Crystal  Space group  System  Theory  Remark  Result
LiBC5  -  (010)-oriented film, t_film ≈ 12 Å, surface ∥ parent {10-10}_hex, Ge replacing the outermost C  PBE  -  density of states N(E) averaged over approximately EF ± 0.2 eV 0.060 states/eV per atom
Ni  -  (001) slab, t_film = 7.0 Å  PBE  -  density of states N(E) averaged over approximately EF ± 0.2 eV 1.849 states/eV per atom; spin polarization near the Fermi level -82.14 %; maximum local spin moment 0.712 μ_B
CoFe  Cmmm  (100) surface, 8.3 Å film  PBEsol  -  density of states N(E) averaged over approximately EF ± 0.2 eV 1.030 states/eV per atom; spin polarization near the Fermi level -70.15 %; maximum local spin moment 2.900 μ_B
WCs2Cl6  -  (110)-oriented film, ~7 Å thick  r2SCAN  -  density of states N(E) averaged over approximately EF ± 0.2 eV 1.526 states/eV per atom
AlNi2As  Pmc2_1, orthorhombic  (010) slab, t_film = 17.0 Å  PBE  -  density of states N(E) averaged over approximately EF ± 0.2 eV 0.479 states/eV per atom
VSe2  P-3m1  sheet, 1 layer  PBE+D3(BJ)  -  density of states N(E) averaged over approximately EF ± 0.2 eV 0.516 states/eV per atom; spin polarization near the Fermi level -14.33 %; maximum local spin moment 0.600 μ_B
Co2NiSi6  Immm, orthorhombic  -  LDA  -  density of states N(E) averaged over approximately EF ± 0.2 eV 0.216 states/eV per atom
MnPSe3  R-3  sheet, 1 layer  rev-vdW-DF2  not the ground state  density of states N(E) averaged over approximately EF ± 0.2 eV 0.408 states/eV per atom; spin polarization near the Fermi level 47.37 %; maximum local spin moment 4.040 μ_B
InSb  -  (100)-oriented film, approx. thickness 12 Å, P instead of the outermost Sb  LDA  -  density of states N(E) averaged over approximately EF ± 0.2 eV 0.508 states/eV per atom
hexagonal close-packed Pt  -  (11-20) slab, t_film = 9.7 Å  WC  doubtful  density of states N(E) averaged over approximately EF ± 0.2 eV 1.640 states/eV per atom
NbZrHfN3  P3m1, trigonal  (11-20) slab, t_film = 4.8 Å  PBEsol  -  density of states N(E) averaged over approximately EF ± 0.2 eV 0.515 states/eV per atom
ZrN  -  (10-10)-oriented film, approx. thickness 8 Å, Hf instead of the outermost Zr  PBE  -  density of states N(E) averaged over approximately EF ± 0.2 eV 0.390 states/eV per atom
Al2CuNi  Cm, monoclinic  (010) slab, t_film = 7.3 Å  r2SCAN  doubtful  density of states N(E) averaged over approximately EF ± 0.2 eV 0.393 states/eV per atom
Ru  Fm-3m, cubic  -  WC  -  density of states N(E) averaged over approximately EF ± 0.2 eV 1.106 states/eV per atom; average Fermi velocity 6.662 10⁵ m/s
rock-salt HfN  Fm-3m  (001) surface, 11.3 Å film  PBEsol  -  density of states N(E) averaged over approximately EF ± 0.2 eV 0.317 states/eV per atom
MnZn  Pm-3m  (110) surface, 4.2 Å film  WC  -  density of states N(E) averaged over approximately EF ± 0.2 eV 1.420 states/eV per atom; spin polarization near the Fermi level -68.49 %; maximum local spin moment 3.134 μ_B
Ru2CuAl6  C2/m  (100) surface, 8.4 Å film  WC  -  density of states N(E) averaged over approximately EF ± 0.2 eV 0.359 states/eV per atom
Sc3In  Pm-3m  (111) surface, 7.7 Å film  PBEsol  -  density of states N(E) averaged over approximately EF ± 0.2 eV 1.643 states/eV per atom
NbWO4  Cmmm, orthorhombic  (010) slab, t_film = 7.0 Å  PBEsol  -  density of states N(E) averaged over approximately EF ± 0.2 eV 0.480 states/eV per atom
PdPtFe2  Pmmm, orthorhombic  (110) slab, t_film = 8.7 Å  PBEsol  -  density of states N(E) averaged over approximately EF ± 0.2 eV 0.903 states/eV per atom; spin polarization near the Fermi level -58.46 %; maximum local spin moment 3.071 μ_B
NiTiSi4  R-3m, rhombohedral  (11-20) slab, t_film = 3.6 Å  PBEsol  -  density of states N(E) averaged over approximately EF ± 0.2 eV 0.499 states/eV per atom
Ag4SrSb2  R-3m, rhombohedral  (10-10) slab, t_film = 6.8 Å  r2SCAN  doubtful  density of states N(E) averaged over approximately EF ± 0.2 eV 0.457 states/eV per atom
AgW2  P-3m1, trigonal  -  PBE  -  density of states N(E) averaged over approximately EF ± 0.2 eV 0.796 states/eV per atom; average Fermi velocity 4.178 10⁵ m/s
W2NbHfC3  R3m, rhombohedral  -  r2SCAN  -  density of states N(E) averaged over approximately EF ± 0.2 eV 0.233 states/eV per atom